First-principles data

Task: estimate the transition-state theory on r2SCAN+rVV10 result for the reaction Al-O + CH3OH → Al-OCH3 + H-O of one molecule with one Al-O bond in LaAlO3 in the amorphous state (local environment of one typical 1.75 Å bond: 4 O around the attacked Al, 2 Al and 2 La around the departing O, with angles of 85°, 121° and 126° to the bond at the latter) (remark: not checked against measurements; a learned potential made the glass; other bonds change too; the search is unsure in glasses with a metal; the attacked bond doesn't fully break; a higher saddle may lie on the way; no tunnelling or back reaction).
Answer: log10 of the reaction rate per bond in s⁻¹ at 400 °C, in equilibrium with the gas at 1 bar -20.5 and log10 of the reaction rate per bond in s⁻¹ at 900 °C, in equilibrium with the gas at 1 bar -10.5

Q: What does transition-state theory on r2SCAN+rVV10 give for the reaction Si-O + NH3 → Si-NH2 + H-O of one molecule with one Si-O bond in Hf2Si2O5N2 in the amorphous state (at one 1.61 Å bond picked for a low product, with the attacked Si bonded to 3 O and 1 N, and the leaving O to 1 Si and 1 Hf at an angle of 97° to the bond) (remark: not checked against measurements; a learned potential made the glass; other bonds change too; the search is unsure in glasses with a metal; the highest of 2 saddles; no tunnelling or back reaction)?
A: The log10 of the reaction rate per bond in s⁻¹ at 400 °C, in equilibrium with the gas at 1 bar is -3.6 and the log10 of the reaction rate per bond in s⁻¹ at 900 °C, in equilibrium with the gas at 1 bar is 0.1.

Q: What does transition-state theory on r2SCAN+rVV10 give for the reaction Zn-O + H2 → Zn-H + H-O of one molecule with one Zn-O bond in ZnSnO3 in the amorphous state (attack on Zn with 4 O ligands, at one bond of length 2.07 Å selected for a low TS, leaving O attached to 3 Zn and 1 Sn at 97°, 111° and 125° relative to the bond) (remark: not checked against measurements; a learned potential made the glass; other bonds change too; the search is unsure in glasses with a metal; reducing the cations instead may be far more favourable; includes a lasting rearrangement of the glass; no tunnelling or back reaction)?
A: The log10 of the reaction rate per bond in s⁻¹ at 400 °C, in equilibrium with the gas at 1 bar is 0.3 and the log10 of the reaction rate per bond in s⁻¹ at 900 °C, in equilibrium with the gas at 1 bar is 2.9.

Task: estimate the transition-state theory on r2SCAN+rVV10 result for the reaction Zn-O + CH3OH → Zn-OCH3 + H-O of one molecule with one Zn-O bond in amorphous Zn2SiO4 (at one 1.97 Å bond picked as typical, with the attacked Zn bonded to 4 O, and the leaving O to 1 Si and 2 Zn at angles of 117° and 130° to the bond) (remark: not checked against measurements; a learned potential made the glass; other bonds change too; may be several orders of magnitude too high; the search is unsure in glasses with a metal; rough, as the saddle's unstable mode wasn't resolved; leaves out any barrier to the bond's final parting; includes a lasting rearrangement of the glass; no tunnelling or back reaction).
Answer: log10 of the reaction rate per bond in s⁻¹ at 25 °C, in equilibrium with the gas at 1 bar -36.4

Q: What does transition-state theory on r2SCAN+rVV10 give for the reaction Ge-Ge + NH3 → Ge-NH2 + H-Ge of one molecule with one Ge-Ge bond in GeSe in the amorphous state (one typical site, d(Ge–Ge) = 2.64 Å, attacked Ge bound to 2 Se + 1 Ge, leaving Ge to 2 Se + 2 Ge, ∠(attacked–leaving–neighbor) = 109°, 111°, 131°) (remark: not checked against measurements; a learned potential made the glass; other bonds change too; includes a lasting rearrangement of the glass; no tunnelling or back reaction)?
A: The log10 of the reaction rate per bond in s⁻¹ at 400 °C, in equilibrium with the gas at 1 bar is -11.7 and the log10 of the reaction rate per bond in s⁻¹ at 900 °C, in equilibrium with the gas at 1 bar is -4.4.

Q: What does transition-state theory on r2SCAN+rVV10 give for the reaction Si-O + H2 → Si-H + H-O of one molecule with one Si-O bond in MgSiO3 in the amorphous state (at a representative 1.63 Å Si–O bond, with the attacked Si coordinated by 4 O, and the leaving O by 1 Si and 2 Mg at 117° and 125° to that bond) (remark: not checked against measurements; a learned potential made the glass; other bonds change too; the search is unsure in glasses with a metal; the highest of 3 saddles; rough, as the saddle's unstable mode wasn't resolved; a higher saddle may lie on the way; no tunnelling or back reaction)?
A: The log10 of the reaction rate per bond in s⁻¹ at 400 °C, in equilibrium with the gas at 1 bar is -12.9 and the log10 of the reaction rate per bond in s⁻¹ at 900 °C, in equilibrium with the gas at 1 bar is -4.6.

Task: estimate the transition-state theory on r2SCAN+rVV10 result for the reaction Si-O + HF → Si-F + H-O of one molecule with one Si-O bond in amorphous Na2Si2O5 (at one 1.61 Å bond picked as typical, with the attacked Si bonded to 4 O, and the leaving O to 2 Si at an angle of 162° to the bond) (remark: not checked against measurements; a learned potential made the glass; other bonds change too; may be several orders of magnitude too high; the search is unsure in glasses with a metal; leaves out any barrier to the bond's final parting; a higher saddle may lie on the way; no tunnelling or back reaction).
Answer: log10 of the reaction rate per bond in s⁻¹ at 25 °C, in equilibrium with the gas at 1 bar -8.5